Crystal	Space group	Case	Functional	Calculated bandgap [eV]
Hf2NbGa	Cmcm	-	r²SCAN+SOC	0.0
Pd7PbP2	I4/mmm, no. 139	-	HSE	0.0
Cd4SeTeS2	Amm2, no. 38	(100) plane strained biaxially by -1.6%	PBEsol+D3(BJ)	0.4
MnAl	Pm-3m, no. 221	-	MN12-SX	0.0
Ni3P2	P4/mbm	at 6 GPa	HSE	0.0
Zn4MnSe4Te	I-4	-	HSE	2.1
PdSiTe	Pca2_1, no. 29	-	HSE	0.0
RbICl2	P6_3/mmc, no. 194	-	r²SCAN+SOC	2.4